DFT results

r2SCAN+D4 run on yttrium oxybromide (space group P4/nmm) finished: holes' least distance to the next band, among the states near their edge = 0.05 eV, hole mass in the lightest direction = 1.04 mₑ, hole mass in the heaviest direction = 2.34 mₑ, holes' distance to the next band at their edge = 0.11 eV, mean hole mass within the layers = 2.34 mₑ